Calculated properties

DFT (r2SCAN) predicts that a (101)-oriented surface of Sr5Sn3 (space group I4/mcm) (Sr-terminated, with Sr and Sn beneath) has an E_vac − EF of 2.52 eV.
DFT (r2SCAN) predicts that a (001)-oriented surface of YMg5Rh (space group Cmcm) (Mg-terminated, with Mg and YRh beneath) has an E_vac − EF of 3.28 eV.
DFT (r2SCAN) predicts that a (111)-oriented surface of eta-Nb3Fe3N (space group Fd-3m) (terminated by 3 Fe, with 3 Nb beneath) has an E_vac − EF of 4.19 eV.
DFT (r2SCAN) predicts that a (001)-oriented surface of Fe3N2 (space group Pbcm) (Fe-terminated, with N beneath) has an E_vac − EF of 4.07 eV.